## silicon dangling bond (three carbon neighbors) with added hydrogen near the interface between SiO2 and the polar faces of 4H-SiC (model 2), 0.8 Å into the 4H-SiC from interface 1, the Si face, (0001), of 4H-SiC against SiO2
HISS results
remark: one site in one model; shallow levels aren't counted; a lower structure may be missing
energetically favored charge state across the whole 4H-SiC bandgap: 0.00 e